Simulation summary

Formula	Space group	Functional	Volume [Å³/atom]
Na<sub>2</sub>PbCeSe<sub>4</sub>	P2/m	r2SCAN+rVV10	26.9
Ca<sub>4</sub>TiTa<sub>3</sub>N<sub>8</sub>	R-3m	r²SCAN	11.9
Rb<sub>2</sub>NdPuTe<sub>4</sub>	P2/m	r2SCAN+rVV10	38.7
ZrVSn	P4/nmm	r²SCAN	20.0
RaNH	I4mm	r²SCAN	19.2
Rb2Am3O6	C2/m	r²SCAN	19.8
Ag2PdAuBr6	P1	r2SCAN+rVV10	26.8
PaCuGe	P-6m2	r²SCAN	18.9
ZrPd<sub>6</sub>Zn	P4/mmm	r²SCAN	15.3
Rb<sub>3</sub>Ce<sub>2</sub>ScS<sub>6</sub>	C2/m	r2SCAN+rVV10	27.7
Bi<sub>2</sub>CoGaO<sub>6</sub>	Cm	r2SCAN+U	13.2
MgNbMn<sub>4</sub>	F-43m	r²SCAN	14.5
Ca₃P₄U	P2/c	r²SCAN	23.9
La<sub>2</sub>Ir<sub>4</sub>Ga<sub>3</sub>Ge	P-4m2	r²SCAN	18.9
V<sub>12</sub>ZnSn<sub>3</sub>	Pmmm	r²SCAN	15.4
BaCuScTeS<sub>2</sub>	Cmcm	r2SCAN+rVV10	24.9
BaRh<sub>2</sub>In<sub>2</sub>	Fddd	r²SCAN	24.8
YNi<sub>2</sub>RhGa<sub>4</sub>	R-3m	r²SCAN	15.7
Rh3In2Ga	Cmmm	r²SCAN	15.5
Rb<sub>3</sub>CaZn<sub>2</sub>F<sub>9</sub>	P-3m1	r²SCAN	15.0
Ba<sub>6</sub>Bi<sub>2</sub>NS	Fm-3m	r2SCAN+rVV10	37.2
Li4IrAgSn2	P-4m2	r²SCAN	16.3
FeP4O12	P-1	r2SCAN+U	13.8
ZrCoRhGa	F-43m	r²SCAN	14.9